Calculated properties

BeGeAs2 (space group R3m), (11-20) surface, 3.8 Å film
functional: DFT (PBEsol)
ionization potential: 5.4 eV

Pb₂SeTe (112̄0) (space group R3̄m, #166), 8.8 Å thick film
functional: DFT-LDA
mean distance to the nearest neighbour: 2.877 Å
distance between the film's outermost nuclei: 6.818 Å
shortest distance between two atoms: 2.831 Å

Sc₂TaNbO₈ (space group Immm, #71)
functional: DFT (PBEsol)
volume: 12 Å³/atom

PtPdGe₂ (010) (space group P2₁/m, #11), 5.5 Å thick film
functional: DFT (PBE)
remark: doubtful: it includes the strain energy of another functional's geometry
surface energy: 1.1 J/m2

Ge₂N₂O (space group Cm, #8), fluorine incorporated on the oxygen sublattice (F_O), 1 out of 6
functional: AM05
computed widest gap near the Fermi level: 2.332 eV
computed gap between filled and empty levels: 0.000 eV

Ti₂VC₃ (001) (space group Immm, #71), 4.5 Å thick film
functional: r2SCAN meta-GGA
density of states within about 0.2 eV of the Fermi level: 0.517 states/eV per atom

In₂AlP₂As (112̄0) (space group P3m1, #156), 6.2 Å thick film
functional: r2SCAN+D3(BJ)
ionization potential: 5.5 eV

tellurium-I (0001), 9.9 Å thick film
functional: HSE06 hybrid DFT
computed band gap: 0.0 eV
experiment: bulk Te (P3121): band gap = 0.34 eV (crystalline Te)